First-principles data

Compound	System	Theory	Electronic density of states near the Fermi level (within about 0.4 eV) [states/eV per atom]
NbSn$_2$Se$_6$	2D slab	DFT-PBE	0.316